First-principles data

a-InGaZnO (In:Ga:Zn = 2:1:2), Zn atom (bonded to 5 O at 1.91 to 2.35 Å), pristine structure from quench run 2
functional: r2SCAN
remark: such values missed their lab check; a learned potential made the glass
quadrupole coupling C_Q of ⁶⁷Zn: 16.3 MHz
field-gradient asymmetry η: 0.36

CH₄ on β-Si₃N₄(0001) with surface coverages of 6.0 NH₂/nm² and 6.0 NH/nm², molecular adsorption, coverage 0.67 nm⁻²
functional: RPA+rSE@PBEsol//r2SCAN+rVV10
remark: not checked against measurements
adsorption energy (negative if bound): -0.12 eV

clean TiN(100), reaction Ru(dmbd)(CO)3 → Ru(dmbd)(CO)2* + CO* (Ru(dmbd)(CO)3 = tricarbonyl(2,3-dimethylbutadiene)ruthenium) at a full inhibitor layer of aniline (bound by aniline → C6H6N* + ½ H2; 4.5 per nm²), surface cell area 1.78 nm²
functional: rev-vdW-DF2//r2SCAN+rVV10
remark: not checked against measurements; from a constrained structure, not a true saddle; its electronic state is in doubt; the inhibitors move aside, over an unknown barrier
transition-state energy (relative to the separated reactants): 3.91 eV
activation barrier (from the adsorbed state): 4.28 eV
shift of the transition-state energy by the inhibitor (inhibited less uninhibited surface, each at its best site): 4.47 eV

an extra Ru atom in amorphous Si3N4, charge +3, Fermi level at mid-gap, mean over cells' lowest sites
functional: r2SCAN+rVV10 on r2SCAN geometries
remark: not checked against measurements; a learned potential made the glass; the guest binds to a flaw of the glass in some cells
solution energy (against bulk Ru): 5.82 eV
solution energy (against a free Ru atom): -0.85 eV

α-quartz SiO2 (P3221), As on Si's site next to B on Si's site, in its lowest form at each charge
functional: DD-r2SCAN
remark: the supercell may bias an open shell's anisotropy; not checked against measurements
slope of the formation energy with tensile biaxial strain in the (001) plane (charge +1, Fermi level at the valence band top): 88 meV/%
slope of the formation energy with tensile strain under uniaxial stress along [100] (charge +1, Fermi level at the valence band top, minimum over orientations): 26 meV/%
slope of the formation energy with tensile strain under uniaxial stress along [100] (charge +1, Fermi level at the valence band top, maximum over orientations): 46 meV/%

InGaZnO₄ in a low-density amorphous state at 5.53 g/cm³, In atom (bonded to 5 O and 1 H; to 6 O without the defect; 1.95 Å from the defect) at an O vacancy holding two H (charge +2; as one H on metal and a hydroxyl; the missing O was bonded to 2 In and 1 Zn; nearest metals In at 2.1 Å, In at 2.1 Å, Zn at 2.6 Å, Zn at 3.6 Å and Zn at 3.6 Å)
functional: r2SCAN
remark: such values missed their lab check, which had only other elements; a learned potential made the glass
quadrupole coupling C_Q of ¹¹⁵In: -110 MHz
field-gradient asymmetry η: 0.85

polar orthorhombic (Pca21) Hf0.5Zr0.5O2 with Ge on 6.25% of the cation sites, (001) film at 0% biaxial strain, one quasi-random Hf15Zr15Ge2O64 cell, single domain, axis 1 the long one and 3 along the polarization as counted from fluorite
functional: LDA
remark: not checked against measurements
elastic constant C44: 85 GPa
elastic constant C55: 80 GPa
elastic constant C66: 120 GPa

bare Si(100) slab with p(2×2) dimer buckling, surface Si atom (bonded to 3 Si, and to N of the adsorbate; 0.5 Å below the adsorbate-free surface's top heavy atom) beside intact adsorbed benzotriazole, surface coverage 0.85 nm⁻²
functional: PBEsol ΔSCF on r2SCAN+rVV10 geometries
remark: its lab check passed, but had no case like this
core-level Si 2p3/2 binding energy (from the vacuum level of the adsorbate-free surface, calibrated to one measured line): 105.16 eV
core-level Si 2p3/2 binding-energy shift (relative to the substrate's own line): 0.82 eV

isolated neutral Cs–Re atom pair, lowest electronic state found, unrestricted calculation
functional: scalar-relativistic ωB97M-V
remark: unlike r2SCAN's
net number of unpaired spins (1.2 Å apart): 0.00
net number of unpaired spins (1.8 Å apart): 2
net number of unpaired spins (2 Å apart): 2
net number of unpaired spins (2.2 Å apart): 2

carbon (#227), Si_C-N_C pair, global-minimum configuration found for each charge state
functional: r2SCAN
lowest principal value of the elastic dipole (positive if it expands the crystal) (charge 0): 19.5 eV
middle principal value of the elastic dipole (positive if it expands the crystal) (charge 0): 22.8 eV
highest principal value of the elastic dipole (positive if it expands the crystal) (charge 0): 45.2 eV

substitutional N on the O site in amorphous Ga-Zn-O (Ga:Zn = 1:1), at an O position whose bonds measured 1.83 and 1.84 Å to Ga and 1.98 Å to Zn before the defect was introduced
functional: HSE06 (relaxed in HSE06)
remark: a learned potential made the glass; not checked against measurements, and a related check on crystals missed; the RPA puts such levels lower in energy; one site in one model
transition level below conduction band (+1/-1): 1.99 eV

180° wall between polar domains on the (31-40) plane of wurtzite ZnO, IDB*, kink density 1 per 3.5 cells, wall displacement via kink migration, εxx = εyy = +2% with z along the polar axis
functional: r2SCAN+rVV10
mean bond length of Zn (inside a domain): 1.981 Å
mean bond length of Zn (at the wall): 1.982 Å
mean bond length of Zn (at the moving wall's transition state): 1.987 Å

gas-phase transition state leading from RhCl(PF₃)₂ and CH₃OH to the oxidative-addition product RhH(CH₃O)Cl(PF₃)₂, reaction path with spin multiplicity 1
functional: ωB97X-D3(BJ)
magnitude of the imaginary frequency: 1040 cm-1
total Hirshfeld charge on the first reactant's atoms: 0.15 e

YAl₃N₄ (#8), Sb_Y center, alloy with ordered site occupancies
functional: r2SCAN
Bader charge of the Sb atom (defect charge +2): 2.35 e
Bader charge of the Sb atom (defect charge +1): 1.85 e
Bader charge of the Sb atom (defect charge 0): 1.47 e

BHN(C(CH₃)(NCH₃))(CH₃)/Cu(111)
functional: optB88-vdW//rev-vdW-DF2
remark: the same calculation in rev-vdW-DF2 missed its lab check
formation energy (against BH3(g), NH3(g), CH4(g) and H2(g)): 2.53 eV

OH-terminated amorphous Al₂O₃ (7.2 OH nm⁻²), reaction [C4H12NSi]* + Ru(tmm)(CO)3 → [C4H12NSi]Ru(tmm)(CO)2* + CO (Ru(tmm)(CO)3 = tricarbonyl(trimethylenemethane)ruthenium) at a full inhibitor layer of bis(dimethylamino)dimethylsilane (bound by SiMe2(NMe2)2 + H* → SiC4H12N* + C2H7N; 1.8 per nm²), less one molecule per cell,, surface cell area 1.11 nm²
functional: HSE06-D3(BJ)//r2SCAN+rVV10
remark: not checked against measurements; one patch of a glass that a learned potential made; the slab has a lower form
reaction energy (from the separated reactants to the adsorbed products): 0.51 eV
reaction energy (from the separated reactants to the separated products): 0.73 eV